Simulation summary

At the DFT-LDA level, 6L MoS2 with AbA/CaC/BcB/CaC/AbA/BcB stacking (sites lettered from the bottom, anions in capitals) (remark: not checked against measurements) shows a site-averaged electrostatic potential difference φ_2 − φ_1 (layers indexed bottom to top) of 96.7 mV, a site-averaged electrostatic potential difference φ_3 − φ_2 (layers indexed bottom to top) of 81.4 mV, a site-averaged electrostatic potential difference φ_4 − φ_3 (layers indexed bottom to top) of -81.4 mV, a site-averaged electrostatic potential difference φ_5 − φ_4 (layers indexed bottom to top) of -83.0 mV and a site-averaged electrostatic potential difference φ_6 − φ_5 (layers indexed bottom to top) of -96.8 mV.

According to rev-vdW-DF2 with spin-orbit coupling, 6-layer WSe2 (stacking AbA/CaC/AbA/CaC/AbA/BcB) (sites lettered from the bottom, anions in capitals) (remark: not checked against measurements) has a site-averaged electrostatic potential difference φ_2 − φ_1 (layers indexed bottom to top) of 60.0 mV, a site-averaged electrostatic potential difference φ_3 − φ_2 (layers indexed bottom to top) of -49.4 mV, a site-averaged electrostatic potential difference φ_4 − φ_3 (layers indexed bottom to top) of 49.4 mV, a site-averaged electrostatic potential difference φ_5 − φ_4 (layers indexed bottom to top) of -51.8 mV and a site-averaged electrostatic potential difference φ_6 − φ_5 (layers indexed bottom to top) of -61.5 mV.